First-principles data

We ran N12-SX on AuS in C2/m (remark: doubtful: it includes the strain energy of another functional's geometry) and found that its relative total energy (P21/c phase taken as zero) is -73.93 meV atom⁻¹.